Computed values

At the HSE06 level, Se on O's site in monoclinic HfO2 [P21/c] (on the O site with 3 Hf neighbours at a mean 2.08 Å, net spin 0 μB at charge +4 and 1 μB at charge +3, in a metastable form at charge +4) (remark: it has rearranged away from the named sites; one charge is never the lowest (negative U); such values missed their lab check) shows an E_rel (q = +4, from the q = +3 geometry) of 1.87 eV, a Huang–Rhys factor S for relaxation in charge state +4 from the geometry of charge state +3 of 38, an effective phonon frequency ħΩ for charge state +4 in the +4/+3 configuration coordinate diagram of 46 meV, an E_rel (q = +3, from the q = +4 geometry) of 1.85 eV, a Huang–Rhys factor S for relaxation in charge state +3 from the geometry of charge state +4 of 72 and an effective phonon frequency ħΩ for charge state +3 in the +4/+3 configuration coordinate diagram of 23 meV.